Calculated properties

| Compound | Symmetry | System | Functional | Remark | Result |
|---|---|---|---|---|---|
| reaction Ti(CH3)Cl3(g) + 7/2 SiH3N(CH3)2(g) → TiSi2(s) + 7/2 CH3NCH2(g) + 3/2 SiCl2(g) + 13/2 H2(g) + CH4(g) | - | - | CCSD(T) with measured sublimation enthalpies and rev-vdW-DF2's formation energy of the solid | - | enthalpy of reaction at 298 K 5.07 eV |
| an O vacancy in amorphous In-Zn oxide (In:Zn = 2:1) | - | mean over sites | HISS | a learned potential made the glass; not checked against measurements | lowest vacancy hopping barrier for a single hop in the +2 charge state 0.73 eV |
| amorphous oxide with a metal composition of In:Ga:Zn = 5:1:6 | - | O atom (bonded to 2 In and 2 Zn; to 1 In and 2 Zn without the defect; 2.82 Å from the defect) at interstitial H (charge -1; as a hydroxyl; nearest metals In at 2.5 Å, In at 2.6 Å, Zn at 2.6 Å, Zn at 2.7 Å and In at 2.9 Å) | HSE06 on r2SCAN geometries | such values missed their lab check; a learned potential made the glass; it may ionize in a larger cell; metals trap two of the electrons, and in HSE06 such forms are almost never as stable as charge +1; includes a lasting rearrangement of the glass; the sign means little, as η is near 1 | electric quadrupole coupling constant C_Q of the O-17 nucleus -2.78 MHz |
| interstitial hydrogen in amorphous indium gallium zinc oxide (In:Ga:Zn = 2:3:1) | - | average over sites, Fermi energy at the conduction band bottom, with respect to ½H2 | HISS | a learned potential made the glass; not checked against measurements | ΔEf (charge +1) -0.33 eV; defect formation energy for q = -1, with only the hydride counted at q = -1 0.62 eV |
| AlI3* dissociation to AlI2* + I* at the (111) surface of copper | - | - | harmonic transition-state theory on RPBE//rev-vdW-DF2 | it probably has a faster way to split | log10 of the forward rate constant in s⁻¹ at 200 °C 11.4; log10 of the forward rate constant in s⁻¹ at 300 °C 11.6; log10 of the forward rate constant in s⁻¹ at 400 °C 11.8; log10 of the reverse rate constant in s⁻¹ at 300 °C, per site at unit coverages 11.3; base-10 logarithm of the reactive sticking coefficient at 300 °C 0.0 |
| clean RuAl(110) surface | - | C atom (bonded to 3 H and Si; one of 3 alike) of intact adsorbed SiMe3Cl, adsorption density 1.00 nm⁻² | RPBE ΔSCF on r2SCAN+rVV10 geometries | its lab check passed, but had no case like this; at best metastable, as a reacted form is lower; the hole is probably overscreened in this small cell; a charge-transfer final state, so the main line may lie higher | binding energy of the C 1s photoemission line (zero at the Fermi level, calibrated using one measured line) 285.31 eV |
| o-Hf0.5Zr0.5O2(100) on a-SiO2 | - | model's 2 Hf atoms bonded to eight O in the orthorhombic Hf0.5Zr0.5O2 in a stack | PBEsol on HSE06 geometries | atoms' shifts narrowly missed their lab check; one small model of the interface; the alloy is an ordered stand-in; the frozen core made Hf's shifts 21% too large in test molecules | mean initial-state Hf 4f binding-energy shift (relative to the mean line inside the orthorhombic Hf0.5Zr0.5O2) 0.29 eV; lowest initial-state Hf 4f binding-energy shift (relative to the mean line inside the orthorhombic Hf0.5Zr0.5O2) 0.27 eV; highest initial-state Hf 4f binding-energy shift (relative to the mean line inside the orthorhombic Hf0.5Zr0.5O2) 0.31 eV |
| tetragonal (P42/nmc) phase of ZrO2 doped with Y on 12.5% of cation sites, with 3.12% of the O sites vacant for charge compensation | - | film constrained in plane to the (001) net of the polar phase, biaxially strained by +2%, own lowest-energy orientation, alloy modeled by one Zr28Y4O62 SQS | r2SCAN+rVV10 | this method missed its lab check; the tetragonal cell is distorted, and is tetragonal only on average | εr^S (static, mean) 31.1; out-of-plane static permittivity at fixed strain, fourfold axis in plane 34.8; smallest principal static relative permittivity, strain-clamped 22.1; second-largest principal static permittivity at constant strain 34.7; largest eigenvalue of the static dielectric tensor at fixed strain 36.6 |
| amorphous Al2O3 with 7.2 OH per nm² | - | reaction MoF6 → MoF5* + F* at a full inhibitor layer of ethanol (bound by EtOH + OH* → C2H5O* + H2O; 5.4 per nm²), less one molecule per cell,, 1.11 nm² cell, gas at 10 Pa | transition-state theory on HSE06-D3(BJ)//r2SCAN+rVV10 | not checked against measurements; one patch of a glass that a learned potential made; the slab has a lower form; with estimated vibrations | log10[k(400 °C)/s⁻¹] for the adsorbed precursor state reacting 2.2 |
| InGaZnO4 | P2/m | Cr on Ga's site, with its cations ordered, in its lowest form at each charge | DD-r2SCAN | the supercell may bias an open shell's anisotropy; not checked against measurements | sensitivity of the defect formation energy to biaxial tensile strain in the (001) plane, charge state +2, electron chemical potential at the VBM 102 meV/%; dE^f/dε under [100] uniaxial tension, charge state +2, EF = EV 1 meV/% |
| gaseous trichloro(propyl)silane (Si(nPr)Cl3) | - | Cl atom (bonded to Si; one of 3 alike), molecule in isolation | r2SCAN+rVV10 | - | Cl–Si bond length 2.04 Å |
| amorphous oxide with a metal composition of In:Ga:Zn = 2:1:1 | - | In atom (bonded to 6 O at 2.14 to 2.34 Å), defect-free, melt-quenched sample 6 | DFT (r2SCAN) | such values missed their lab check, which had only other elements; a learned potential made the glass | ¹¹⁵In quadrupole coupling C_Q (eQV_zz/h) 173 MHz; electric-field-gradient (EFG) asymmetry η 0.41 |
| the gas-phase dissociative electron attachment e⁻ + Ni(OH)(Me-amd) → Ni(Me-amd)⁻ (rearranged) + OH | - | Me-amd: N,N'-dimethylacetamidinato | r2SCAN-D4//ωB97X-D3(BJ) | not checked against measurements; lacks the spin-orbit correction | thermochemical onset at 0 K 3.56 eV |
| amorphous InZnO_x (In/Zn = 1/3) | - | O atom (of a hydroxyl; neighbours Zn at 2.05 Å (which has 4 O), Zn at 2.09 Å (4 O), Zn at 2.13 Å (5 O); H at 0.968 Å; 0.97 Å from the defect) at interstitial H (charge +1; as a hydroxyl; nearest metals Zn at 2.3 Å, Zn at 2.4 Å, Zn at 2.5 Å, Zn at 2.6 Å and Zn at 2.7 Å) | r2SCAN with a full core hole | such values missed their lab check; a learned potential made the glass | chemical shift of the O K absorption edge onset vs. the same atom with the defect absent 1.56 eV; change in oxygen K-edge X-ray absorption centroid energy from that of the same atom without the defect 0.65 eV |
| Ta(NH)Br adsorbed on the N termination of epsilon-TaN(10-11) | - | - | optB88-vdW//rev-vdW-DF2 | the same calculation in rev-vdW-DF2 missed its lab check | formation energy (reference phases: Ta(s), HBr(g), NH3(g), H2(g)) -3.58 eV |
| 2H-MoSe2 (P63/mmc) with Re on 12.5% of the Mo sites (2.0×10²¹ cm⁻³) | - | bulk layered crystal, periodic array of neutral dopants, at the undoped r2SCAN+rVV10 lattice, no spin-orbit coupling | r2SCAN on r2SCAN+rVV10 geometries | not checked against measurements | shift with doping of the lowest-lying state of the split conduction band minimum (CBM) -0.280 eV; spectral weight of the lowest level formed by splitting of the conduction band edge Ec 14 %; E(2nd-lowest split CBM level, doped) − E_CBM(undoped) -0.134 eV; spectral weight of the second-lowest level of the split conduction band edge 60 %; shift ΔE of the third-lowest CBM-derived level upon doping -0.055 eV; spectral weight of the third-lowest level into which the conduction band edge splits 14 % |
| antipolar orthorhombic (Pbca) ZrO2 with Gd on 6.25% of the cation sites, Ge on 3.12% of the cation sites and compensating vacancies on 1.56% of the O sites | - | stress-free, one quasi-random Zr29Gd2GeO63 cell | r2SCAN+rVV10 | - | average Bader charge per Gd atom 2.21 e; average Bader charge per Zr atom 2.68 e; average Bader charge per Ge atom 2.52 e; average Bader charge per O atom -1.34 e |
| Si(100)-p(2×2) (clean, buckled dimers) | - | surface Si atom (bonded to 3 Si, and to O of the adsorbate; 0.4 Å below the adsorbate-free surface's top heavy atom) beside reacted Si(OEt)4 (split into C6H15O3Si (on Si) and C2H5O (on Si)), adsorption density 0.85 nm⁻² | r2SCAN ΔSCF on r2SCAN+rVV10 geometries | its lab check passed, but had no case like this; other products may be lower | Si 2p3/2 binding energy (referenced to the vacuum level of the adsorbate-free surface, calibrated to one measured line) 105.60 eV; EB(Si 2p3/2) − EB(substrate Si 2p3/2) 1.35 eV; initial-state term of ΔEB(Si 2p3/2) relative to the substrate line 1.16 eV; core-hole screening contribution to the Si 2p3/2 BE shift relative to the substrate signal 0.19 eV |
| alpha-BeO | - | Be-site Sb (SbBe) | r2SCAN with HSE06 band edges | not converged with the cell's size; an unsure finite-size correction; a charge may not be stable; the host's gap may be too narrow | (4-/3-) transition level above the valence band 8.98 eV; (4-/3-) transition level below the conduction band 0.58 eV; (5-/4-) transition level above the valence band 9.19 eV; (5-/4-) transition level below the conduction band 0.38 eV |
| substitutional Ta on the W site with an adjacent H adatom in freestanding single-layer 2H-WSe2 | - | - | hybrid DFT (HSE06) | the same atoms are lower as another defect; such sites, shapes and spins missed their lab check | total spin magnetisation (q = 0) 0.0 μ_B; Ta–H bond length to the nearest neighbor (q = 0) 1.89 Å; atomic charge of Ta by Bader partitioning, total charge 0 1.59 e; H–Se bond length to the nearest neighbor (q = 0) 1.69 Å; atomic charge of H by Bader partitioning, total charge 0 -0.08 e; total spin magnetisation (q = -1) 1 μ_B |
| an antiparallel bilayer of PtSe2 on ZrS2 in AbC CbA stacking | - | sites lettered from the bottom, anions in capitals, strained to a common lattice | HSE06-D3(BJ) on r2SCAN+rVV10 geometries | not checked against measurements; sensitive to the layer spacing, which this method didn't relax | stacking energy ΔE_stack relative to the AbC AcB registry 128.71 meV per unit cell |
| I + Pt system (two neutral atoms in free space) | - | lowest state found, referenced to the free atoms | scalar-relativistic LDA | not checked against measurements | interatomic potential at 0.4 Å 8781.4 eV; interatomic potential at 0.45 Å 6118.2 eV; interatomic potential at 0.5 Å 4416.9 eV; interatomic potential at 0.6 Å 2466.3 eV; interatomic potential at 0.7 Å 1421.7 eV; interatomic potential at 0.8 Å 845.9 eV |
| the gas-phase abstraction Zn(C2H5)2 + CH3 → Zn(CH3CH)(C2H5) + CH4 | - | - | PBE0-D3(BJ)//ωB97X-D3(BJ) | - | reaction enthalpy ΔHr (298 K) -42.9 kJ mol⁻¹ |
| TiAlN2 | I41/amd | Co migration by the interstitial mechanism, an ordered alloy | HSE06 on r2SCAN geometries | not checked against measurements; a hybrid on so coarse a k-mesh is unreliable in a metal | migration barrier Em (∥ [100]) 1.32 eV |